Computed values

formula; symmetry; case; theory; remark; result
CuClI (100) surface; P-1; 12.1 Å film; PBEsol; -; N(E) within ~0.2 eV of E_F 0.955 states/eV per atom
Au-Cu compound Au3Cu; R-3m; (11-20) facet, 7.1 Å film; HSE06; -; N(E) within ~0.2 eV of E_F 0.228 states/eV per atom
Heusler HfNi2Al (110) surface; Fm-3m; 10.6 Å film; WC; -; N(E) within ~0.2 eV of E_F 0.615 states/eV per atom
TiMnSb (titanium manganese antimonide); Pnma; (001) facet, 11.7 Å film; r2SCAN; doubtful; "N(E) within ~0.2 eV of E_F 0.524 states/eV per atom; spin polarization ratio near the Fermi energy -70.78 %; largest local magnetic moment (spin contribution) 4.331 Bohr magnetons"
Co-Cu-Al compound Co3CuAl2; P3m1; -; r2SCAN; -; "N(E) within ~0.2 eV of E_F 0.470 states/eV per atom; spin polarization ratio near the Fermi energy -29.37 %; largest local magnetic moment (spin contribution) 1.755 Bohr magnetons"
Hf-Zn-Ga compound Hf2Zn2Ga; Cmmm; (110) facet, 8.0 Å film; PBEsol; -; N(E) within ~0.2 eV of E_F 0.822 states/eV per atom
BaAuGe2 (barium gold germanide); Cmcm; (001) facet, 8.9 Å film; TASK; doubtful; N(E) within ~0.2 eV of E_F 0.437 states/eV per atom
Hf2GaC (hafnium gallium carbide); P6_3/mmc; (11-20) facet, 4.9 Å film; PBEsol; -; N(E) within ~0.2 eV of E_F 0.778 states/eV per atom
PtNiF2; R-3m; -; mBEEF; -; "N(E) within ~0.2 eV of E_F 0.525 states/eV per atom; average v_F 3.922 10⁵ m/s; spin polarization ratio near the Fermi energy -0.07 %; largest local magnetic moment (spin contribution) 1.712 Bohr magnetons"
PtSbSe (11-20) surface; P3m1; 15.5 Å film; HSE06; -; N(E) within ~0.2 eV of E_F 0.243 states/eV per atom
Mg8La; I4/mmm; -; optB88-vdW; -; N(E) within ~0.2 eV of E_F 0.372 states/eV per atom
LaNiRuGe2 (lanthanum nickel ruthenium germanide); I-4m2; (100) facet, 10.2 Å film; HSE06; -; N(E) within ~0.2 eV of E_F 0.274 states/eV per atom
Ca-Pd-Ag compound Ca5Pd4Ag; P4/mmm; (110) facet, 7.4 Å film; r2SCAN+SOC; -; N(E) within ~0.2 eV of E_F 0.345 states/eV per atom
Sc-Pd-Zn compound Sc5Pd4Zn; P4/mmm; (110) facet, 4.6 Å film; r2SCAN+rVV10; -; N(E) within ~0.2 eV of E_F 0.804 states/eV per atom
MgRuO4 (magnesium ruthenium oxide); P2/c; (001) facet, 12.6 Å film; optB86b-vdW; -; N(E) within ~0.2 eV of E_F 0.688 states/eV per atom
TaNbMnB4 (tantalum niobium manganese boride); Imm2; -; HSE06; -; "N(E) within ~0.2 eV of E_F 0.198 states/eV per atom; spin polarization ratio near the Fermi energy -2.57 %; largest local magnetic moment (spin contribution) 3.145 Bohr magnetons"
La2AsTe; R-3m; (11-20) surface, 11.0 Å film; HSE12; -; N(E) within ~0.2 eV of E_F 0.317 states/eV per atom
In3AlSb4; C2/m; -; SCAN+rVV10; -; N(E) within ~0.2 eV of E_F 0.558 states/eV per atom
Ti2TaGe6; C222; (001) surface, 6.7 Å film; HSE06; -; N(E) within ~0.2 eV of E_F 0.627 states/eV per atom
Ba2IrO3 (barium iridium oxide); Immm; (010) facet, 4.0 Å film; r2SCAN+D3(BJ); -; N(E) within ~0.2 eV of E_F 0.501 states/eV per atom
BaAuIn2Ge (barium gold indium germanide); I4mm; (100) facet, 7.0 Å film; HSEsol; -; N(E) within ~0.2 eV of E_F 0.353 states/eV per atom
Ta-Ru-Cu compound TaRuCu2; I4/mmm; (100) facet, 5.4 Å film; PBEsol; -; N(E) within ~0.2 eV of E_F 0.929 states/eV per atom
Cr-Co compound CrCo4; I4/m; (001) facet, 6.9 Å film; r2SCAN; doubtful: the cells may be in different spin or electronic states, so their differences needn't come from the stated change; "N(E) within ~0.2 eV of E_F 0.889 states/eV per atom; spin polarization ratio near the Fermi energy -32.82 %; largest local magnetic moment (spin contribution) 3.577 Bohr magnetons"
Sc-Rh-Ni compound Sc3RhNi2; P4/mmm; (110) facet, 8.9 Å film; r2SCAN+rVV10; -; N(E) within ~0.2 eV of E_F 0.563 states/eV per atom